CrVBr<sub>4</sub> (space group C2/c), transition: Néel / PBE force theorem, mean field / mean-field T_N from force-theorem exchange parameters 200 K